Calculated properties

Crystal & Space group & Case & Theory & Remark & Result \\
\hline
reaction SiH3N(CH3)2* → N(CH3)2* + SiH3* on Si-terminated IrSi(011) (axes b < a < c) precovered with 19.1 Ir per nm² & - & supercell area of 1.57 nm² & harmonic transition-state theory on rev-vdW-DF2 & this method missed its lab check on clean surfaces' barriers; only an estimate, as no saddle converged; may be too fast, as any rise to the separated fragments isn't counted; a reactant or product has no intact minimum; further bonds break past the saddle & log10 γ at 300 °C, γ = reaction probability per gas-surface collision 0.0 \\
dinickel silicide & No. 62 & Ta_Si center & optB86b-vdW on r2SCAN geometries & not checked against measurements & solution energy of Ta relative to bulk Ta and bulk Si 1.56 eV \\